{"compound": "cubic AlOs₂Ti", "space_group": "Fm-3m, No. 225", "method": "DFT-r2SCAN", "density [g/cm³]": 13.42, "energy above competing phases [meV/atom]": -22, "cohesive energy [eV/atom]": 6.79, "states at Fermi level [per eV per atom]": 0.62}
{"compound": "orthorhombic C₂CrLu", "space_group": "Pnma, No. 62", "method": "DFT-r2SCAN", "shear modulus [GPa]": 113.3, "Young's modulus [GPa]": 283}
{"compound": "monoclinic Mo₃O₉·H₂O", "space_group": "Cm, No. 8", "method": "r2SCAN+rVV10", "formation energy [eV per atom]": -1.88}
{"compound": "rhombohedral CrSe₃Si", "space_group": "R-3, No. 148", "method": "DFT-HSE06", "calculated band gap [eV]": 2.06}
{"compound": "ZrNF", "space_group": "P21/c", "method": "DFT-HSE06", "volume [Å³ per atom]": 12.6}
{"compound": "monoclinic K₂O₅Sr₂Th", "space_group": "C2/m, No. 12", "method": "DFT-r2SCAN", "density [g/cm³]": 5.31, "energy above competing phases [meV/atom]": 27, "cohesive energy [eV/atom]": 5.39}
{"compound": "hexagonal CsRuSb₃Zr₃", "space_group": "P6₃/m, No. 176", "method": "r2SCAN+rVV10", "density [g/cm³]": 5.67, "energy above competing phases [meV/atom]": 279, "cohesive energy [eV/atom]": 4.71, "states at Fermi level [per eV per atom]": 0.32}
{"compound": "tetragonal Mg₄S₅Yb", "space_group": "I4/m, No. 87", "method": "DFT-r2SCAN", "net magnetic moment [μB per atom]": 0.00}
{"compound": "orthorhombic BaCuScTe₃", "space_group": "Cmcm, No. 63", "system": "temperature: 300", "method": "Boltzmann equation in PET-OMAD, on a structure that the potential relaxed and DFT didn't", "mean lattice thermal conductivity at 300 K by the Boltzmann equation in a learned potential [W/(m K)]": 1.57, "lattice thermal conductivity in its best direction at 300 K by the Boltzmann equation in a learned potential [W/(m K)]": 2.35, "lattice thermal conductivity in its worst direction at 300 K by the Boltzmann equation in a learned potential [W/(m K)]": 0.92, "ratio of the best direction's lattice thermal conductivity to the worst's at 300 K by the Boltzmann equation in a learned potential": 2.56, "mean lattice thermal conductivity with one isotope of each element at 300 K by the Boltzmann equation in a learned potential [W/(m K)]": 1.58, "mean width of the phonons, as a share of their frequency, at 300 K by the Boltzmann equation in a learned potential [%]": 3.3}
{"compound": "monoclinic Br₆CdSn₂", "space_group": "C2/m, No. 12", "method": "r2SCAN+rVV10", "static dielectric constant": 33.3}
{"compound": "orthorhombic Li₂MoZn₇", "space_group": "Cmmm, No. 65", "method": "a learned potential, at 300 K with vibrations, on a structure that the potential relaxed and DFT didn't", "volume at 300 K with vibrations by a learned potential [Å³ per atom]": 14.60}
{"compound": "hexagonal Na₂S", "space_group": "P6₃mc, No. 186", "method": "DFT-PBEsol", "density [g/cm³]": 1.99, "experiment": "Na2S (cubic, Fm-3m): density = 1.856 g/cm³ (287 K)"}